{"formula": "CdZn4S5", "sg": "I-4m2", "xc": "DFT-LDA", "bulk modulus B [GPa]": 82}
{"formula": "rock-salt TiN", "sg": "Fm-3m", "xc": "DFT-LDA", "bulk modulus B [GPa]": 321, "expt.": "bulk modulus = 318 GPa (rock-salt)"}
{"formula": "hexagonal ScTi6W", "sg": "No. 187", "xc": "PET-OMAD-S (machine-learned potential)", "bulk modulus B [GPa]": 120}
{"formula": "simple cubic Sb", "xc": "GGA-PBEsol", "bulk modulus B [GPa]": 65, "expt.": "Sb (R-3m): bulk modulus = 36.9 GPa (piston displacement)"}
{"formula": "Cu", "sg": "Fm-3m", "xc": "GGA-PBE", "bulk modulus B [GPa]": 139, "expt.": "bulk modulus = 137 GPa (fcc, 298 K)"}
{"formula": "t-ZrO2", "xc": "SevenNet-0 (machine-learned potential)", "bulk modulus B [GPa]": 152, "expt.": "ZrO2 (phase not stated): bulk modulus = 212 GPa"}
{"formula": "YSc2N3", "sg": "P-3m1", "xc": "GGA-PBEsol", "bulk modulus B [GPa]": 195}
{"formula": "Al3GaH12", "sg": "R-3m", "xc": "DFT-LDA", "bulk modulus B [GPa]": 35}
{"formula": "PtNiGe", "sg": "I-4m2", "xc": "PET-OMat-S (machine-learned potential)", "bulk modulus B [GPa]": 158}
{"formula": "Sr2PbHf3O9", "sg": "P4/mmm", "xc": "MACE-MPA-0 (machine-learned potential)", "bulk modulus B [GPa]": 167}
{"formula": "rhombohedral HgCdSeTe", "sg": "No. 160", "case": "on the lattice of HgZnSeTe", "xc": "RPBE", "bulk modulus B [GPa]": 53}
{"formula": "L12 NbRu3", "sg": "Pm-3m", "case": "at 7.5 GPa", "xc": "GGA-PBEsol", "bulk modulus B [GPa]": 327}
{"formula": "tetragonal LiInTe2", "sg": "No. 115", "xc": "PET-OMat-S (machine-learned potential)", "bulk modulus B [GPa]": 26}
{"formula": "YbZrS2F2", "sg": "P4mm", "xc": "SevenNet-0 (machine-learned potential)", "bulk modulus B [GPa]": 109}
{"formula": "zinc-blende SnC", "xc": "DFT-LDA", "bulk modulus B [GPa]": 145}
{"formula": "tetragonal NaBiZr2O6", "sg": "No. 123", "xc": "SevenNet-0+D3(BJ) (machine-learned potential)", "bulk modulus B [GPa]": 164}